[PET-MAD-S 1.6 (machine-learned potential)] AgAlS2 (R-3m): total energy with respect to the I4̄2d structure = 58.60 meV/atom
[vdW-DF-cx] MoCu₃ (Pmm2, #25): DOS within ~0.2 eV of E_F = 0.632 states/eV per atom, mean Fermi speed = 3.104 10⁵ m/s
[PET-OMat-S (machine-learned potential)] Hf₄PbGeAs₆ (I4̄2m, #121): volume = 20 Å³ per atom
[BEEF-vdW] In2Se (Cmcm): formation energy per atom = -0.3 eV/atom